| Formula | Space group | System | Theory | Remark | Result | measured |
|---|---|---|---|---|---|---|
| B₄P₃As | I-42m | - | GW (G0W0 from HSE06) | - | calculated E_g (direct) 2.244 eV | - |
| Mg₃ZnGa₂P₂N₈ | P1 | - | HSE06 | - | electron effective mass m* 0.32 mₑ | - |
| plutonium hexaboride | P4/mmm | - | LDA | - | density of states N(E) averaged over approximately E_F ± 0.4 eV 0.848 states/eV per atom; maximum atom-resolved spin moment 4.723 μ_B | - |
| β-molybdenum digermanide | - | - | r²SCAN | - | ΔH_f -0.10 eV/atom | - |
| YLuTi₂O₆ | P-3m1 | same cell size and shape as YLuAl₂O₆ | LDA | - | net magnetic moment μ 0.00 μB per atom | - |
| ScPTe | P4/nmm | - | LDA | - | volume per atom 20.8 Å³ per atom | - |
| ScAlBr₆ | Fm-3m | - | DD-r2SCANH | - | calculated E_g (direct) 3.406 eV | - |
| CS2 | P42/mnm | - | HSE06+BSE | - | ground-state direct-exciton binding energy 2.196 eV; first bright exciton energy E_X 3.068 eV | - |
| Ca2AgHgAs2 | P-6m2 | - | HSE06 | doubtful: it includes the strain energy of another functional's geometry | ΔH_f -0.67 eV/atom | - |
| δ-tungsten mononitride | P-6m2 | [0001]–[1-100] shear strain: +6.75% | HSE03 | - | calculated E_g 0.00 eV | - |
| Ru₈Ga | I4/mmm | - | PET-OMat-S (machine-learned potential) | - | Hill shear modulus 127.4 GPa; isotropic Young's modulus in the Voigt–Reuss–Hill (VRH) scheme 327.6 GPa; elastic constant C11 410.9 GPa; elastic constant C12 165.8 GPa; elastic constant C13 185.3 GPa; elastic constant C33 394.0 GPa | - |
| manganese tetraboride | Immm | uud state | WC | - | net magnetic moment μ 0.04 μB per atom | - |
| Fe₂Tl₂As | Fmm2 | - | GGA-PBE | - | volume per atom 21.8 Å³ per atom | - |
| Co6Sn5Al | Cmmm | +3.6% biaxial strain in the (010) plane, other dimensions held | HSE06 | - | density of states N(E) averaged over approximately E_F ± 0.4 eV 0.296 states/eV per atom; spin polarization near the Fermi level -5.25 %; maximum atom-resolved spin moment 1.305 μ_B | - |
| Sc4RhCo2Hg | R-3m | +2.4% biaxial strain in the (0001) plane | HSE06 | - | net magnetic moment μ 0.34 μB per atom | - |
| B₆As₅Sb | Cm | - | SCAN+rVV10 | - | directional harmonic mean hole mass ⟨1/m_h*⟩⁻¹ 0.237 mₑ | - |
| Y₉Al₃SO₂ | P-3m1 | +1.5% strain along [0001], no Poisson relaxation | GGA-PBEsol | - | density of states N(E) averaged over approximately E_F ± 0.4 eV 0.612 states/eV per atom; strain energy per atom 2.114 meV per atom; uniaxial tensile stress (negative in compression) 1.931 GPa | - |
| 3R-tantalum carbosulfide | - | (0001) biaxial strain, ε = +2% | r2SCAN+D3(BJ) | - | unit cell dimension a 3.339 Å; c 25.21 Å; crystal density 8.963 g cm⁻³; ⟨d_NN⟩ 2.347 Å; min. C–1NN distance 2.252 Å; longest C bond length in the first coordination shell 2.252 Å | unstrained Ta2CS2 (tetradymite type, R-3m): a = 3.276, c = 25.62 Å (high-temperature phase) |
| MgIrZn₂O₆ | R3 | under 5 GPa | MN15-L | - | density of states N(E) averaged over approximately E_F ± 0.2 eV 0.600 states/eV per atom | - |
| KSrAs | P4/nmm | - | DD-RSH-CAM | - | calculated E_g 1.72 eV | - |
| IrPtCo₆Si₄ | Pm | (001) biaxial strain, ε = +0.5% | GGA-PBEsol | - | net magnetic moment μ 0.20 μB per atom | - |
| Fe₂Al₂Si | P-3m1 | - | SCAN | doubtful: it includes the strain energy of another functional's geometry | ΔH_f -0.21 eV/atom | - |
| elpasolite Cs₂NaYbCl₆ | - | - | r²SCAN | doubtful | directional harmonic mean hole mass ⟨1/m_h*⟩⁻¹ 1.790 mₑ | - |
| KAg3CdC6N6 | P312 | - | DSH | - | calculated E_g (direct) 6.038 eV | - |